Simulation summary

| Formula | System | Functional | Remark | Binding energy E_b of the fluorine 1s level with respect to the vacuum level of the surface without adsorbates (calibrated to one measured line) [eV] |
|---|---|---|---|---|
| a-HfO₂ (6.7 OH/nm²) | F atom (bonded to Mo; one of 5 alike) of intact adsorbed MoF6, adsorbate coverage of 0.84 per nm² | PBEsol ΔSCF on r2SCAN+rVV10 geometries | its lab check passed, but had no case like this; one small patch, and a learned potential made the glass; partly dissociated, with a bond stretched by over 18%; a bond of the surface opens | 689.29 |
| amorphous Al₂O₃ with 7.2 F atoms/nm² | surface F atom (bonded to 2 Al; 0.1 Å above the adsorbate-free surface's top heavy atom) beside reacted MoF6 (turned into F6MoO (with O from the slab, on Al)), adsorbate coverage of 0.90 per nm² | PBEsol ΔSCF on r2SCAN+rVV10 geometries | its lab check passed, but had no case like this; one small patch, and a learned potential made the glass; the surface is metastable, as it has a lower form; other products may be lower | 692.47 |
| a-SiO₂ (4.1 OH/nm²) | F atom (bonded to B; accepting 2 H bonds from O) of intact adsorbed BF3, adsorbate coverage of 0.69 per nm² | PBEsol ΔSCF on r2SCAN+rVV10 geometries | its lab check passed, but had no case like this; one small patch, and a learned potential made the glass; the surface is metastable, as it has a lower form; at best metastable, as a reacted form is lower | 692.36 |